Computed values

According to r²SCAN+rVV10, an S atom (bonded to 3 Rh of the surface) of adsorbed atomic S on clean Rh(111) (coverage 1.01 per nm²) has a distance from S to the nearest surface Rh atom of 2.24 Å, a longest S–Rh bond length to the surface of 2.25 Å and a z − z(top heavy atom of the adsorbate-free surface) of 1.7 Å.